bare Co(0001), surface Co atom (bonded to H and 9 Co; level with the adsorbate-free surface's top heavy atom; one of 2 alike) beside reacted Si2H6 (split into H4Si2 (on Co) and 2 × H (on Co)), coverage 1.19 per nm²; r²SCAN+rVV10 (remark: other products may be lower); bond length Co-H: 1.78 Å; shortest bond length Co-Co: 2.39 Å; longest bond length Co-Co: 2.49 Å